Simulation summary

We ran GGA-PBEsol on LiNbRhTl (F-43m) and found that its stiffness matrix element C44 is 79.01 GPa, its Voigt-Reuss-Hill Poisson ratio ν_VRH is 0.331, its speed of sound (longitudinal, polycrystalline) is 4.603 km s⁻¹, its S-wave velocity of the polycrystalline material is 2.316 km s⁻¹ and its θ_D from the mean sound velocity is 308.5 K.
When LaRu2Ge2 (I4/mmm) (on the lattice of LaCo2Ge2) is calculated with GGA-PBEsol (remark: without LO-TO splitting), the highest phonon wavenumber at q = 0 (without LO–TO splitting) is 313 cm^-1.
When VH (Cccm) is calculated with r²SCAN (remark: without LO-TO splitting), the highest phonon wavenumber at q = 0 (without LO–TO splitting) is 1617 cm^-1.
We ran rVV10 on ordered P₂Se₀.₇₅S₀.₂₅ (#1) and found that its ΔH_f is 0.00 eV atom⁻¹.
We ran r²SCAN on Ba3SiSeS3O (R3m) and found that its density ρ is 4.033 g/cm3, its ⟨d_NN⟩ is 2.353 Å, its unit-cell edge length a is 9.381 Å, its unit-cell edge length c is 10.23 Å, its mean nearest-neighbor distance d_NN(S) is 2.135 Å and its mean nearest-neighbor distance d_NN(Se) is 3.225 Å.
We ran PET-OMAD-S (machine-learned potential) on SrAl₂Bi₂ (#194) and found that its stiffness matrix element C44 is 26.43 GPa, its Voigt-Reuss-Hill Poisson ratio ν_VRH is 0.246, its speed of sound (longitudinal, polycrystalline) is 3.423 km s⁻¹, its S-wave velocity of the polycrystalline material is 1.987 km s⁻¹ and its θ_D from the mean sound velocity is 207.9 K.
When GaB₂N₂P (#119) (external pressure of 6 GPa) is calculated with GGA-PBEsol, the lowest q = 0 optical phonon frequency ν_opt (minus sign if imaginary) is 223.6 cm^-1, the average lattice thermal conductivity at 300 K is 72.78 W/(m K), the lattice thermal conductivity perpendicular to the c axis at 300 K is 85.12 W/(m K) and the isotropic average of the lattice thermal conductivity tensor at 300 K in the absence of isotopic disorder is 78.28 W/(m K).
When TlCu₃S₂ (#12) is calculated with GGA-PBEsol, the V/N is 17.2 Å³/atom.
When Ir₅Cu (#123) is calculated with LDA, the V/N is 13.4 Å³/atom.
When Ti₂PtPd (#123) is calculated with MACE-MPA-0 (machine-learned potential) (remark: without LO-TO splitting), the highest phonon wavenumber at q = 0 (without LO–TO splitting) is 243 cm^-1.
When Mo₂IrRh (#65) is calculated with PET-OMat-S (machine-learned potential), the ΔH_f is -0.25 eV atom⁻¹.
When CdAlB4 (P6/mmm) is calculated with r²SCAN, the ΔH_f is 0.18 eV atom⁻¹.
We ran r²SCAN on Nb₂Cu (#140) and found that its lowest q = 0 optical phonon frequency ν_opt (minus sign if imaginary) is 94.23 cm^-1.
We ran PET-MAD-S 1.6 (machine-learned potential) on NbTi2AlB (P4/mmm) (remark: without LO-TO splitting) and found that its highest phonon wavenumber at q = 0 (without LO–TO splitting) is 717 cm^-1.
When Be₂Zn₃Se₄Te (#160) (biaxially strained by -1% in the (112̄0) plane) is calculated with r²SCAN, the computed minimum direct band gap is 2.100 eV.
We ran HSE on EuOF (#166) and found that its net spin moment is 2.00 μ_B/atom.